First-principles data

formula & symmetry & theory & remark & incompressibility [GPa] \\
\hline
NbWSe$_4$ & No. 6 & rVV10 & - & 49 \\
Pb$_2$Ti$_2$O$_5$ & No. 123 & r²SCAN & - & 113 \\
Ti3Pt2NiSi3 & P3m1 & GGA-PBEsol & - & 175 \\
CrRu$_2$MoN$_4$ & No. 164 & SevenNet-0 (machine-learned potential) & - & 161 \\
CrPd$_5$Cu$_2$ & No. 139 & r²SCAN & not the ground state & 169 \\
C$_{18}$H$_{15}$IF$_3$NO & No. 1 & SevenNet-l3i5+D3(BJ) (machine-learned potential) & - & 11 \\
Co$_4$NiVS$_8$ & No. 160 & MACE-MPA-0 (machine-learned potential) & - & 116 \\
Nb$_2$NiSb & No. 11 & GGA-PBEsol & - & 176 \\